Calculated properties

r²SCAN gives MgGa2SnN4 [#121] a r2SCAN electronic dielectric constant of 5.74.